## cubic BaSrHfSnO6 (space group F-43m, No. 216)
r²SCAN+U ΔSCF, scaled to measurement results
estimated lowest Eu²⁺ 4f→5d absorption energy: 3.52 eV